r²SCAN predicts that Gd₉Bi₅O₅ (P4/n) has an elastic stiffness constant C11 of 156 GPa, an elastic stiffness constant C12 of 45.4 GPa, an elastic stiffness constant C13 of 28.3 GPa, an elastic stiffness constant C33 of 157 GPa, an elastic stiffness constant C44 of 25.3 GPa and an elastic stiffness constant C66 of 37.9 GPa. r2SCAN+rVV10 gives C18H22CuN4O8S2 (P-1) an elastic stiffness constant C45 of 4.2 GPa, an elastic stiffness constant C46 of -2.0 GPa and an elastic stiffness constant C56 of -9.0 GPa. r2SCAN+rVV10 predicts that mercury(II) orthoborate (R3̄c) has an elastic stiffness constant C11 of 140 GPa, an elastic stiffness constant C12 of 61.4 GPa, an elastic stiffness constant C13 of 41.1 GPa, an elastic stiffness constant C33 of 36.8 GPa, an elastic stiffness constant C44 of 13.5 GPa and an elastic stiffness constant C14 of 10.1 GPa. r²SCAN predicts that SrSn(PO₄)₂ (C2/c) has an elastic stiffness constant C46 of 12.7 GPa. r²SCAN predicts that BaCu(SeO₃)₂ (C2/c) has an elastic stiffness constant C11 of 45.5 GPa, an elastic stiffness constant C12 of 30.7 GPa, an elastic stiffness constant C13 of 35.8 GPa, an elastic stiffness constant C22 of 77.2 GPa, an elastic stiffness constant C23 of 49.6 GPa and an elastic stiffness constant C33 of 101 GPa. r²SCAN predicts that PdTi₅S₁₀ (P1̄) has an elastic stiffness constant C24 of 6.6 GPa, an elastic stiffness constant C25 of -2.0 GPa, an elastic stiffness constant C26 of -3.4 GPa, an elastic stiffness constant C34 of 29.6 GPa, an elastic stiffness constant C35 of 6.7 GPa and an elastic stiffness constant C36 of -2.0 GPa. r²SCAN predicts that Y₂MnC₂ (Pnma) has an elastic stiffness constant C44 of 53.9 GPa, an elastic stiffness constant C55 of 85.7 GPa and an elastic stiffness constant C66 of 63.6 GPa. r²SCAN gives NiPd₂Cu₆ (C2/m) an elastic stiffness constant C44 of 91.3 GPa, an elastic stiffness constant C55 of 85.7 GPa, an elastic stiffness constant C66 of 90.3 GPa, an elastic stiffness constant C15 of -1.1 GPa, an elastic stiffness constant C25 of 3.7 GPa and an elastic stiffness constant C35 of -2.1 GPa. r2SCAN+rVV10 gives AsP (C2/m) an elastic stiffness constant C44 of 44.4 GPa, an elastic stiffness constant C55 of 27.9 GPa, an elastic stiffness constant C66 of 24.8 GPa, an elastic stiffness constant C15 of -19.7 GPa, an elastic stiffness constant C25 of -7.0 GPa and an elastic stiffness constant C35 of -39.3 GPa. r²SCAN predicts that FeNi₂Rh₅ (I4/mmm) has an elastic stiffness constant C11 of 341 GPa, an elastic stiffness constant C12 of 197 GPa, an elastic stiffness constant C13 of 184 GPa, an elastic stiffness constant C33 of 324 GPa, an elastic stiffness constant C44 of 152 GPa and an elastic stiffness constant C66 of 152 GPa. r²SCAN gives PdCu₄Al₂ (I4/mmm) an elastic stiffness constant C11 of 172 GPa, an elastic stiffness constant C12 of 156 GPa, an elastic stiffness constant C13 of 141 GPa, an elastic stiffness constant C33 of 198 GPa, an elastic stiffness constant C44 of 96.9 GPa and an elastic stiffness constant C66 of 111 GPa. r²SCAN predicts that GaF3 (Cmcm) has an elastic stiffness constant C11 of 162 GPa, an elastic stiffness constant C12 of 44.3 GPa, an elastic stiffness constant C13 of -13.7 GPa, an elastic stiffness constant C22 of 135 GPa, an elastic stiffness constant C23 of -31.7 GPa and an elastic stiffness constant C33 of 150 GPa.